Simulation summary

Compound  Symmetry  Theory  Result
Sr$_2$Mg$_4$AgAu$_3$  P$\bar{4}$m2  DFT (r2SCAN)  Sr 4d partial density of states at the Fermi level per eV per Sr atom 0.68; Ag 4d partial density of states at the Fermi level per eV per Ag atom 0.025; Au 5d partial density of states at the Fermi level per eV per Au atom 0.041
Nb$_2$SbO$_6$  C2/c  DFT (r2SCAN)  Nb 4d partial density of states at the Fermi level per eV per Nb atom 0.49; Sb 5s partial density of states at the Fermi level per eV per Sb atom 0.002; Sb 5p partial density of states at the Fermi level per eV per Sb atom 0.048; O 2p partial density of states at the Fermi level per eV per O atom 0.026
Zr$_5$TaSb$_2$  I4/mcm  DFT (r2SCAN)  Zr 4d partial density of states at the Fermi level per eV per Zr atom 1.12; Ta 5d partial density of states at the Fermi level per eV per Ta atom 0.57; Sb 5s partial density of states at the Fermi level per eV per Sb atom 0.012; Sb 5p partial density of states at the Fermi level per eV per Sb atom 0.14
Al$_2$Ti$_5$N$_3$  R$\bar{3}$m  DFT (r2SCAN)  Al 3p partial density of states at the Fermi level per eV per Al atom 0.12; Ti 3d partial density of states at the Fermi level per eV per Ti atom 0.89; N 2p partial density of states at the Fermi level per eV per N atom 0.11
VCoCuAl  F$\bar{4}$3m  DFT (r2SCAN)  V 3d partial density of states at the Fermi level per eV per V atom 0.34; Co 3d partial density of states at the Fermi level per eV per Co atom 0.25; Cu 3d partial density of states at the Fermi level per eV per Cu atom 0.048; Al 3p partial density of states at the Fermi level per eV per Al atom 0.050
ScTa$_5$C$_4$  C2/m  DFT (r2SCAN)  Sc 3d partial density of states at the Fermi level per eV per Sc atom 0.14; Ta 5d partial density of states at the Fermi level per eV per Ta atom 0.51; C 2p partial density of states at the Fermi level per eV per C atom 0.091
Ba$_2$Pd$_5$Ga$_3$  Ibam  DFT (r2SCAN)  Ba 5d partial density of states at the Fermi level per eV per Ba atom 0.37; Pd 4d partial density of states at the Fermi level per eV per Pd atom 0.19; Ga 4s partial density of states at the Fermi level per eV per Ga atom 0.056; Ga 4p partial density of states at the Fermi level per eV per Ga atom 0.47
CaYRh$_2$Zn  Imm2  DFT (r2SCAN)  Ca 3d partial density of states at the Fermi level per eV per Ca atom 0.20; Y 4d partial density of states at the Fermi level per eV per Y atom 0.52; Rh 4d partial density of states at the Fermi level per eV per Rh atom 0.34; Zn 3d partial density of states at the Fermi level per eV per Zn atom 0.013
Ca$_2$NiIr$_3$As$_4$  P$\bar{4}$m2  DFT (r2SCAN)  Ca 3d partial density of states at the Fermi level per eV per Ca atom 0.25; Ni 3d partial density of states at the Fermi level per eV per Ni atom 0.72; Ir 5d partial density of states at the Fermi level per eV per Ir atom 0.48; As 4s partial density of states at the Fermi level per eV per As atom 0.026; As 4p partial density of states at the Fermi level per eV per As atom 0.30
PdGaSi  F$\bar{4}$3m  DFT (r2SCAN)  Pd 4d partial density of states at the Fermi level per eV per Pd atom 0.11; Ga 4s partial density of states at the Fermi level per eV per Ga atom 0.032; Ga 4p partial density of states at the Fermi level per eV per Ga atom 0.24; Si 3p partial density of states at the Fermi level per eV per Si atom 0.37
Au$_4$Ga  Cmmm  DFT (r2SCAN)  Au 5d partial density of states at the Fermi level per eV per Au atom 0.11; Ga 4s partial density of states at the Fermi level per eV per Ga atom 0.090; Ga 4p partial density of states at the Fermi level per eV per Ga atom 0.43
V$_2$Rh$_3$Ir$_3$  P$\bar{6}$m2  DFT (r2SCAN)  V 3d partial density of states at the Fermi level per eV per V atom 0.35; Rh 4d partial density of states at the Fermi level per eV per Rh atom 0.44; Ir 5d partial density of states at the Fermi level per eV per Ir atom 0.36
Zr$_2$TiN$_3$  I4/mmm  DFT (r2SCAN)  Zr 4d partial density of states at the Fermi level per eV per Zr atom 0.41; Ti 3d partial density of states at the Fermi level per eV per Ti atom 1.05; N 2p partial density of states at the Fermi level per eV per N atom 0.11
Zr$_2$ZnGa$_3$  Fmmm  DFT (r2SCAN)  Zr 4d partial density of states at the Fermi level per eV per Zr atom 0.61; Zn 3d partial density of states at the Fermi level per eV per Zn atom 0.012; Ga 4s partial density of states at the Fermi level per eV per Ga atom 0.010; Ga 4p partial density of states at the Fermi level per eV per Ga atom 0.10
VMnFe$_6$  Pm$\bar{3}$  DFT (r2SCAN)  V 3d partial density of states at the Fermi level per eV per V atom 0.55; Mn 3d partial density of states at the Fermi level per eV per Mn atom 0.64; Fe 3d partial density of states at the Fermi level per eV per Fe atom 0.45
La$_2$Pd$_4$Ge$_3$Bi  P$\bar{4}$m2  DFT (r2SCAN)  La 5d partial density of states at the Fermi level per eV per La atom 0.79; La 4f partial density of states at the Fermi level per eV per La atom 0.11; Pd 4d partial density of states at the Fermi level per eV per Pd atom 0.32; Ge 4s partial density of states at the Fermi level per eV per Ge atom 0.054; Ge 4p partial density of states at the Fermi level per eV per Ge atom 0.58; Bi 6s partial density of states at the Fermi level per eV per Bi atom 0.063